DFT results

| Crystal | Space group | Case | Method | Remark | Result |
|---|---|---|---|---|---|
| SnSeTe | P3m1 | (11-20) facet, 10.3 Å thick | r2SCAN meta-GGA | - | E_vac − EF 4.92 eV |
| Zn6Te5Se | P-4m2 | - | DFT (PBEsol) | - | V/N 26.9 Å³/atom |
| Hf3S5Se | R3 | nanosheet, layer count 1 | r²SCAN+D3(BJ) | - | formation energy per atom -1.76 eV/atom |
| zinc-blende HgTe | - | (110) facet, 9.4 Å thick | PET-OMat-S (machine-learned potential) | - | E_surf 0.09 J m⁻² |
| VNbS4 | P-6m2 | neutral sulfur-site vacancy (v_{S}) (next to 3 V), 24 atoms per supercell, pure elements as reference | DFT-LDA | doubtful: it includes the strain energy of another functional's geometry | formation enthalpy 2.30 eV |
| BiIr2NbS8 | - | neutral sulfur-site vacancy (V_{S}) (site 5 of 8) in a sheet, 36 atoms/cell | r2SCAN meta-GGA | doubtful | CBM depth below vacuum 5.82 eV |
| ZrMoN2 | P3m1 | Hf substituting for Zr, 1 in 9 | PET-OMat-S (machine-learned potential) | - | ΔE_sub 0.04 eV |
| HfZrSnSe6 | Cm | - | DFT-LDA | - | N(E) within ~0.2 eV of EF 0.137 states/eV per atom |
| NaSi2N3 | Cmc21 | (110) facet, 9.5 Å thick | DFT (PBEsol) | - | CBM depth below vacuum 1.40 eV |
| Na3AsS4 | P-421c | - | DFT (PBE) | - | V/N 22.7 Å³/atom |
| orthorhombic OsB2 | Pmmn | (100) facet, 8.6 Å thick | PET-MAD-S 1.6 (machine-learned potential) | - | E_surf 2.71 J m⁻² |
| AuCuSn8 | C222 | - | DFT (PBE) | - | V/N 25.5 Å³/atom |